* Mo3As2P (R32): LDA (remark: doubtful: it includes the strain energy of another functional's geometry) mixing energy relative to MoP and MoAs in the P-6m2 structure 18.29 meV per atom
* Mo3AsP2 (R32): HSE06 (remark: doubtful: it includes the strain energy of another functional's geometry) mixing energy relative to MoP and MoAs in the P-6m2 structure 19.96 meV per atom